Task: estimate the HSE06 result for monoclinic RhMn2NiSe8 (space group C2/m, monoclinic) (remark: not the ground state; doubtful: it includes the strain energy of another functional's geometry).
Answer: mixing enthalpy with respect to P-3m1 RhNi3Se8 and P-3m1 RhMn3Se8 14.13 meV/atom